Calculated properties

Compound  Symmetry  Case  Method  Remark  Result
hexagonal NaAcSbH  P-6m2  -  AK13  doubtful  mean electronic relative permittivity 8.995; long-wavelength refractive index (mean over directions) 2.999
tetragonal BaPtZn2Si  I4mm  -  HSE06  without LO-TO splitting  highest zone-center phonon 304 cm⁻¹
rhombohedral Ga2AlB2Sb5  R3m  -  PBEsol  without LO-TO splitting  highest zone-center phonon 562 cm⁻¹
orthorhombic MgZn4SeTe4  Imm2  uniaxial [001] strain of +2.4%, laterally clamped  PBEsol  doubtful  mean electronic relative permittivity 8.108; long-wavelength refractive index (mean over directions) 2.848
orthorhombic SnSi5  Imm2  -  HSE03  -  computed smallest direct gap 0.953 eV
tetragonal BaInGaTe4  P-42m  -  r2SCAN  -  volume 37.3 Å³ per atom
cubic SrCaAuSb  F-43m  +1.5% strain applied along the [100] axis  evGW0@r²SCAN  -  computed smallest direct gap 0.789 eV
Cu3Au-type VIr3  -  -  LDA  -  density of states within about 0.2 eV of the Fermi level 0.559 states/eV per atom; mean Fermi velocity 4.828 10⁵ m/s
rhombohedral Li2ReCl6  R-3  -  HSE06  -  largest spin moment on one atom 2.141 μB
δ-WN  P-6m2  -  SevenNet-0 (machine-learned potential)  -  lowest optical phonon at the zone centre (negative if imaginary) 303.4 cm⁻¹
rhombohedral Ca2SbI  R-3m  -  revTPSS  -  formation energy -1.36 eV per atom
orthorhombic Nb2Cu3  Immm  lattice fixed to that of Nb2Pd3  HSEsol  -  density of states within about 0.2 eV of the Fermi level 0.616 states/eV per atom
tetragonal MgLa2TlN  P4/mmm  -  PBEsol  -  density 7.448 g/cm³; mean distance to the nearest neighbour 2.593 Å; lattice constant a 5.086 Å; lattice constant c 4.487 Å; mean distance from the Tl site to its 12 nearest neighbours 3.459 Å
monoclinic In6Al2P5As3  Cm  -  r2SCAN  -  computed smallest direct gap 1.122 eV
tetragonal La2NiP2  I4/mmm  (100) biaxial strain, ε = -1.5%  r2SCAN  -  lattice constant c 13.75 Å; density 5.439 g/cm³; mean distance to the nearest neighbour 2.397 Å; shortest distance from La to its first shell of neighbours 2.824 Å; longest distance from La to its first shell of neighbours 2.980 Å; strain normal to the (100) plane 0.841 %
trigonal Co2AgAl  P3m1  +2% strain applied along the [1-100] axis  r2SCAN  -  lattice constant a 2.746 Å; lattice constant c 8.394 Å; density 7.761 g/cm³; mean distance to the nearest neighbour 2.509 Å; shortest distance from Ag to its first shell of neighbours 2.690 Å; longest distance from Ag to its first shell of neighbours 2.798 Å
monoclinic MoP2  C2/m  lattice fixed to that of NbP2  LDA  -  density of states within about 0.2 eV of the Fermi level 0.337 states/eV per atom
orthorhombic HfTaPdSb3  I2_12_12_1  -  LDA  -  formation energy -0.35 eV per atom
trigonal RbKZn2As2  P-3m1  lattice fixed to that of RbKZn2P2  HSE06  -  computed smallest direct gap 1.216 eV
CoNi5  Cmmm  -  PET-OMat-S (machine-learned potential)  -  lowest optical phonon at the zone centre (negative if imaginary) 183.4 cm⁻¹
TiVB4  P6/mmm  1 + 1 superlattice  LDA  -  density of states within about 0.4 eV of the Fermi level 0.322 states/eV per atom
rhombohedral YFeB2O6  R-3  -  PBEsol  not the ground state  bulk modulus 163 GPa
hexagonal LaInSi  P6_3/mmc  -  HSE06  -  computed band gap 0.00 eV
AgAl7  Pmmm  -  PET-OMAD-S (machine-learned potential)  -  shear modulus (Hill average) 32.52 GPa; Young's modulus (Hill average) 86.50 GPa; Poisson's ratio (Hill average) 0.330; longitudinal speed of sound in a polycrystal 5.807 km/s; transverse speed of sound in a polycrystal 2.927 km/s; elastic Debye temperature 386.0 K
ZrTiB4  P6/mmm  1 + 1 superlattice  HISS  -  volume 9.2 Å³ per atom
monoclinic Sn3Si4Ge2C3  Cm  -  SevenNet-l3i5 (machine-learned potential)  -  longitudinal speed of sound in a polycrystal 5.143 km/s; transverse speed of sound in a polycrystal 2.610 km/s; elastic Debye temperature 330.5 K
Sr2SnO4  Pbam  -  r²SCAN+D3(BJ)-ATM  -  formation energy -2.66 eV per atom
tetragonal Pd5InSb  P4/mmm  -  PET-OMat-S (machine-learned potential)  -  shear modulus (Hill average) 45.62 GPa; Young's modulus (Hill average) 122.8 GPa; elastic constant C11 172.8 GPa; elastic constant C12 102.2 GPa; elastic constant C13 116.8 GPa; elastic constant C33 174.7 GPa
cubic RuGaGe  F-43m  -  PBEsol  -  lowest optical phonon at the zone centre (negative if imaginary) 182.4 cm⁻¹
YHBr2  P63/mmc  -1.2% biaxial strain in the (0001) plane  rVV10  -  lowest optical phonon at the zone centre (negative if imaginary) 19.90 cm⁻¹
tetragonal Fe2CoPd2Ni  P4mm  -  r²SCAN+rVV10  -  volume 12.6 Å³ per atom
cubic HfPtSi  F-43m  -  PBEsol  -  static dielectric constant 19.1